Q: What does r2SCAN+rVV10 give for a SnSSe (Se-Sn-S from the bottom) on ZrSe2 bilayer with the ZrSe2 layer on AbC and the SnSSe layer on BcA sites (stacking order: bottom → top, anions: uppercase, in-plane lattices: strained to match) (remark: not checked against measurements)?
A: The E − E(AbC AbC) is 14.35 meV per unit cell, the interlayer spacing d (between the facing atomic planes) is 3.203 Å, the electrostatic potential jump from the vacuum below to the vacuum above is -356.3 mV, the interlayer shear phonon frequency with the layers treated as rigid is 12.6 cm^-1, the rigid-layer breathing mode frequency is 29.8 cm^-1 and the 2D electron density lost by the bottom layer to the top layer is 1.83 ×10¹² cm⁻².